DFT results

According to r2SCAN+rVV10, cubic TbTe(100) on top of cubic AgCl(100) has a shortest distance across of 2.63 Å and an interface dipole of -1.30 eV.

At the r2SCAN+rVV10 level, P6/mmm NbAu2(10-10) on Fm-3m CaTe(100) shows a shortest distance across of 2.76 Å and an interface dipole of 1.18 eV.

At the r2SCAN+rVV10 level, cubic SmRh(100) on top of rhombohedral LaAlO$_3$(01$\bar{1}$2) shows a shortest distance across of 2.17 Å.

At the r2SCAN+rVV10 level, hexagonal Y$_5$Ge$_3$(10$\bar{1}$0) on top of hexagonal MoTe$_2$(0001) shows a shortest distance across of 3.03 Å and an interface dipole of -1.26 eV.